{"formula": "Al5P2As3", "sg": "Cm", "case": "(010) surface, 5.9 Å film", "xc": "DFT (PBEsol)", "ionization energy [eV]": 5.46}
{"formula": "cubic Ba2LiNaH6", "sg": "#225", "case": "Pb_{Na}, 1 out of 4", "xc": "revTPSS", "remark": "doubtful: it includes the strain energy of another functional's geometry", "substitution energy [eV]": 4.11}
{"formula": "Pb2MoWO8", "sg": "I-4", "xc": "PET-OMAD-S (machine-learned potential)", "volume [Å³/atom]": 14.8}
{"formula": "rhombohedral Ga2CS", "sg": "#160", "case": "V_{Ga}⁰ (4-fold site), 28-atom cell, μi = μi(pure element)", "xc": "rSCAN", "remark": "doubtful: it includes the strain energy of another functional's geometry", "formation energy [eV]": 2.96}
{"formula": "CuAu-ordered Al0.5Ga0.5N", "sg": "#115", "xc": "DFT (PBE)", "energy of mixing from AlN and GaN in the F-43m structure [meV/atom]": 3.127}
{"formula": "Al5InAs5P", "sg": "Cm", "xc": "PET-OMat-S (machine-learned potential)", "shear modulus (Hill average) [GPa]": 37.83, "Young's modulus (Hill average) [GPa]": 95.19, "highest zone-centre vibration of the computed cell [cm⁻¹]": 390.6, "energy of mixing from In6As5P and Al6As5P in the Cm structure [meV/atom]": 6.991, "Poisson's ratio (Hill average)": 0.258, "Vickers hardness (empirical estimate) [GPa]": 5.712}
{"formula": "fcc Pd", "xc": "PW91", "remark": "doubtful", "density of states within about 0.4 eV of the Fermi level [states/eV per atom]": 1.570}
{"formula": "trigonal AlZnSrSi2", "sg": "#156", "xc": "r2SCAN meta-GGA", "remark": "doubtful: it includes the strain energy of another functional's geometry", "formation energy [eV/atom]": -0.24}
{"formula": "monoclinic AlGaIn4P6", "sg": "#6", "xc": "DFT (PBE)", "volume [Å³/atom]": 24.4}
{"formula": "3R-MoSe2", "sg": "#160", "observed": "MoSe2 (P63/mmc): formation enthalpy = -234.4 kJ/mol (298 K, fluorine combustion calorimetry)", "xc": "PBE+D3(BJ)", "formation energy [eV/atom]": -0.68}
{"formula": "orthorhombic PtRu", "sg": "#31", "case": "(100)-oriented surface, film 4.1 angstroms in thickness", "xc": "r2SCAN meta-GGA", "surface energy [J/m2]": 2.52}
{"formula": "tetragonal IrNi3Ge2Si2", "sg": "#107", "case": "Ni_{Ir}⁰, 32-site supercell", "xc": "r2SCAN meta-GGA", "density of states within about 0.4 eV of the Fermi level [states/eV per atom]": 0.210}